Calculations on Cd substituting for In in cubic In2O3 (charge 0, spin 1/2, on the In site with 6 O at a mean 2.19 Å, about C2 symmetry, nucleus: In with 6 O at 2.14 to 2.23 Å, 4.33 Å from the atom with the most spin, mean of 2 alike) with PBEsol on HSE06 geometries (remark: the sign means little, as η is near 1) yield a ¹¹⁵In nuclear quadrupole coupling constant of 121 MHz.